DFT results

clean Ru(0001) surface, (2,4-dimethylpentadienyl)(ethylcyclopentadienyl)ruthenium adsorbed on a full inhibitor layer of trimethoxy(propyl)silane (bound by Si(nPr)(OMe)3 → SiC6H15O3* + ½ H2; 1.9 per nm²), less one molecule per cell,, cell footprint 1.57 nm²
functional: r2SCAN+rVV10
shortest adsorbate–surface C–Ru distance (C of the adsorbate, Ru of the surface): 2.36 Å
h(Ru) of the precursor above the uppermost heavy atom of the unperturbed layer: -0.9 Å
net Bader charge on the adsorbed molecule: -0.12 e